formula  space group  system  method  result
C1 O1 Zr2  R-3m, no. 166  uniaxially strained by +1% along [0001], zero transverse strain  PBEsol  in-plane ρ0 × λ (⊥ c) 9.223 10⁻¹⁶ Ω m²; ρ × λ parallel to the c axis 24.66 10⁻¹⁶ Ω m²; strain energy 1.189 meV per atom; uniaxial stress σ (positive in tension) 3.171 GPa
MgNiP  P-6m2  -  r2SCAN  in-plane ρ0 × λ (⊥ c) 8.696 10⁻¹⁶ Ω m²; ρ × λ parallel to the c axis 13.75 10⁻¹⁶ Ω m²